Simulation summary

CO2 adsorbed on Al/Cu-terminated η2-CuAl(001) (axes b < c < a) was studied in rev-vdW-DF2, where its shortest bond from adsorbate O to surface Al equals 1.87 Å, its shortest bond from adsorbate C to surface Al equals 2.07 Å and its O-C bond length within the adsorbate equals 1.30 Å.